crystal	symmetry	case	functional	remark	result
elementary step SiClOCH3(ad) → CH3O(ad) + SiCl(ad) on HfSi(210) terminated by Si atoms (axis order b < c < a)	-	-	rev-vdW-DF2	-	O-Si distance in the transition state (breaking bond) 2.53 Å; magnitude of the transition state's imaginary frequency (rigid slab) 130 cm-1; net Bader charge on the adsorbate in the transition state -0.77 e; zero-point correction to the forward barrier -0.02 eV
α-GaN	-	Mn–H defect pair (Mn_Ga–H_i), lowest-energy structure taken separately for each charge	HSE	not checked against measurements	relaxation volume (charge +1, Fermi level at the valence band top) 7.4 Å³; relaxation volume (charge +1, Fermi level at the conduction band bottom) 13.5 Å³; slope of the formation energy with tensile biaxial strain in the (001) plane (charge +1, Fermi level at the valence band top) -122 meV/%; slope of the formation energy with tensile strain under uniaxial stress along [100] (charge +1, Fermi level at the valence band top, minimum over orientations) -88 meV/%; slope of the formation energy with tensile strain under uniaxial stress along [100] (charge +1, Fermi level at the valence band top, maximum over orientations) -18 meV/%
zirconium at the (11-21)[1-100] symmetric tilt grain boundary in hcp ruthenium	-	areal solute density 1/0.84 nm⁻²	RPBE	only its sign in r2SCAN was checked against measurements	Rice-Wang change in the work of separation per solute atom (negative if embrittling) (solute left where the cleavage finds it) -0.81 eV
reconstructed amorphous InGaZnO4 with OH, plus 0.9 HF per nm²	-	recoil ejection of F from the surface, F coordinated to 1 Ga of the surface, topmost atom 0.22 Å higher, F kicked straight out along the normal, lateral cell area 1.16 nm², 0 K	HSE06 on r2SCAN geometries	not checked against measurements; a learned potential made the glass	frozen-atom removal energy (to take neutral F far away with every atom frozen) 5.72 eV
HfC	Fm-3m, no. 225	Sb diffusing by the vacancy mechanism, substituting for Hf, as a complex with a vacant Hf site	r²SCAN	not checked against measurements; a lower path may be missing; activation energies built on it missed their lab check	migration barrier (in all three dimensions) 5.33 eV; top of the highest hop in which the guest moves (above the lowest guest-vacancy pair) 2.75 eV
a single Ga adatom on Al(111)	-	-	r2SCAN+rVV10	-	distance to the nearest Al atom (at its lowest site) 2.63 Å; height above the clean surface's outermost atom (at its lowest site) 1.94 Å; magnitude of its Hirshfeld spin moment (at its lowest site) 0.00 μB; energy in the hcp hollow less that in the fcc hollow -0.046 eV
bare W(211)	-	recoil ejection of W from the surface, kick along the outward normal to the W atom, which has 8 W-W bonds to the surface and is outermost, 0.98 nm² cell at 0 K	PBEsol on r2SCAN geometries	the same calculation in r2SCAN missed its lab check on differences between elements' cohesive energies; the free atom's calculated spin isn't the real one's	frozen-atom removal energy (to take neutral W far away with every atom frozen) 10.81 eV
monoclinic ZrO2	P21/c, no. 14	N–Sc defect pair (N_O–Sc_Zr), charge +4, at a 3-fold site of O, C1 symmetry, local vibrational mode: the highest of 2	r²SCAN	its lab check passed, but had no case like this; the structure may be metastable in r2SCAN	harmonic wavenumber 986 cm-1; harmonic wavenumber (72-site cell, one k-point) 987 cm-1; harmonic wavenumber (¹⁵N in place of ¹⁴N at the defect's N) 964 cm-1